Computed values

With HSE06 on r2SCAN geometries, we obtain for an In atom (bonded to 6 O; 2.87 Å from the defect) at an O vacancy holding two H (charge +2; as one H on metal and a hydroxyl; the missing O was bonded to 2 In and 2 Zn; nearest metals Zn at 1.7 Å, Zn at 1.9 Å, In at 2.9 Å, In at 3.4 Å and Ga at 3.5 Å) in amorphous InGaZnO4 quenched at 270 K/ps (remark: such values missed their lab check, which had only other elements; a learned potential made the glass; includes a lasting rearrangement of the glass) a C_Q(¹¹⁵In) of 296 MHz. With r²SCAN, we obtain for an In atom (bonded to 5 O at 2.04 to 2.24 Å) in amorphous form of In2O3 (defect-free quenched configuration #1) (remark: such values missed their lab check, which had only other elements; a learned potential made the glass) a C_Q(¹¹⁵In) of 304 MHz and a η (EFG) of 0.52.